According to HSE06@PBE, orthorhombic InAl2N3 (indium aluminum nitride) in Cmc21 has a calculated widest gap near the Fermi level of 3.323 eV and a calculated gap between filled and empty levels of 3.323 eV. According to PBE+D3(BJ), SnNb2S6 in C2/m has a density of states within about 0.2 eV of the Fermi level of 0.230 states/eV per atom. At the PBE+D3(BJ) level, trigonal N2 Pb1 Si1 in P3m1 (remark: doubtful) shows a static permittivity of 12.0. According to DFT (PBEsol), the (010) facet of orthorhombic ZrTiC2 (zirconium titanium carbide) in Pmmn (film 9.0 angstroms in thickness) has a density of states within about 0.2 eV of the Fermi level of 0.161 states/eV per atom. At the r²SCAN+D3(BJ) level, a two-dimensional crystal of rhombohedral Ga1 In1 S1 Se1 in R3m (1 ML) (remark: doubtful: it includes the strain energy of another functional's geometry) shows an energy of formation of -0.65 eV/atom. At the DFT (PBEsol) level, the (100) facet of tetragonal AgInSe2 (silver indium selenide) in P4/nmm (film 3.9 angstroms in thickness) shows a density of states within about 0.2 eV of the Fermi level of 0.216 states/eV per atom. According to r2SCAN meta-GGA, the (110) facet of cubic Cs2YAgF6 (cesium yttrium silver fluoride) in Fm-3m (film 13.3 angstroms in thickness) has an ionization energy of 5.99 eV. At the PET-MAD-S 1.6 (machine-learned potential) level, monoclinic Br2 Cl1 F7 Na8 Tl2 in Pm (remark: doubtful: the cell and its end members may not have kept one structure) shows an energy of mixing from Na4TlCl4Br and Na4TlF4Br in the R-3m structure of 11.37 meV/atom. At the DFT (PBEsol) level, SiGe in P3m1 shows a lattice constant a of 3.928 Å and a lattice constant c of 19.24 Å. At the PBE+D3 level, Al2PAs in R3m (remark: doubtful: it includes the strain energy of another functional's geometry) shows an energy of formation of -0.55 eV/atom. According to PBE+D3(BJ), a neutral Sb-site vacancy in tetragonal La1 O1 Sb1 Zn1 in P4/nmm (32-atom supercell, referenced to the pure elements) (remark: doubtful: it includes the strain energy of another functional's geometry) has a defect formation energy of 1.81 eV. According to SevenNet-l3i5 (machine-learned potential), orthorhombic MgHf2O5 (magnesium hafnium oxide) in Cmcm has an energy of formation of -3.33 eV/atom.